Calculated properties

BaSrZr2O6 in Pmm2; rigid-ion Morse (force field) (remark: doubtful); average volume per atom 15 Å3/atom
WMo3Te8 in Imm2; rVV10; average volume per atom 27 Å3/atom
Na3Ag2 in P4/mmm, at 4 GPa; DFT (LDA); average volume per atom 19 Å3/atom
BaSrRu2O6 in Fm-3m; MACE-MPA-0 (machine-learned potential); average volume per atom 13 Å3/atom